- Al₂GaN₃ [P31m], C(N) defect (next to 2 Al and 2 Ga), 1 in 18: PBEsol cell spin magnetic moment 0.999 μ_B, maximum spin magnetic moment on a single atom 0.256 μ_B
- bismuth oxide (Bi₂O₃) [Pbcn]: HSE06 calculated largest E_g near the Fermi energy 2.988 eV, calculated HOMO-LUMO energy gap ΔE_HL 2.988 eV; vs measured: Bi2O3 (P21/c): band gap 2.9 eV
- CaAsSe₃ [P1], Cl(Se) defect (site 4 of 6), 1 in 18: PET-MAD-S 1.6 (machine-learned potential) (remark: doubtful: the cell, or its vacuum, may be too small for this result) ΔE_sub -1.1 eV
- Y4Al2O, (100) film, about 11 Å thick (on the ordered crystal's own axes), with In for the outermost Y: HSE06 N(E) within ~0.2 eV of E_F 0.377 states/eV per atom
- Nb2Mn3Pt [R-3m]: HISS N(E) within ~0.4 eV of E_F 0.564 states/eV per atom
- ordered Mg₀.₅Zn₂.₅Au [C2/m]: BEEF-vdW N(E) within ~0.4 eV of E_F 0.275 states/eV per atom
- RhMnCuSe₄ [Imma]: r²SCAN (remark: not the ground state) a-axis length 7.267 Å, lattice constant b 7.407 Å, cell parameter along the c axis 10.30 Å
- In₄Rh₅Nb [P4/mmm]: HSE06 (remark: doubtful: it includes the strain energy of another functional's geometry) E_f -0.6 eV per atom
- InZnAgSe₃(010) surface [Cm], 8.3 Å film: PBEsol surface energy per unit area 0.3 J/m²
- Fr₂Se, thin film exposing the (110) face, about 15 Å thick: TM CBM depth below vacuum 1.9 eV
- MgHgZnTe3 [Cm]: PBEsol hole conductivity effective mass (directional harmonic mean) 0.178 mₑ, G_VRH 15.34 GPa, E_VRH 41.02 GPa, Poisson's ratio from the Hill-averaged bulk and shear moduli 0.337, longitudinal acoustic velocity (polycrystalline average) 3.266 km/s
- SbAlTe₃ [P1̄]: HSE06 (remark: doubtful: the gap is so narrow that the bands may be inverted) hole conductivity effective mass (directional harmonic mean) 0.552 mₑ
- TaIr5 [Cmmm], (010) surface, 11.6 Å film: r²SCAN work function Φ 5.0 eV
- Ir₃ZrMg₂ [P2/m], Ti(Zr) defect, 1 in 8: r²SCAN+SOC N(E) within ~0.4 eV of E_F 0.310 states/eV per atom
- Zr₆C₅O(010) surface [C2/m], 9.9 Å film: r²SCAN average nearest-neighbour interatomic distance 2.221 Å, z_max − z_min of the slab's atomic positions 8.113 Å, shortest nearest-neighbor distance 2.184 Å
- 1T-tantalum disulfide [P3̄m1], La(Ta) defect, 1 in 9: r²SCAN+D3(BJ)-ATM+SOC N(E) within ~0.4 eV of E_F 0.461 states/eV per atom